First-principles data

Crystal & Symmetry & System & Functional & Remark & Total magnetic moment per cell [Bohr magnetons] & Maximum local spin moment [Bohr magnetons] \\
\hline
Mg1 O6 W1 Zn2 & R3 & neutral hydrogen in an interstitial position (H$_{\mathrm{i}}$), 40-atom cell & DFT-r2SCAN & doubtful & 1 & 0.425 \\